DFT results

regular Sn-Al bond with added 2 F near the interface of amorphous Al2O3 on SnO(001), 0.7 Å into the SnO from interface 1; r²SCAN+rVV10 (remark: one site in one model; one charge is only metastable; the same calculation in HSE06 missed its lab check); transition level above valence band of SnO (0/-2): 0.13 eV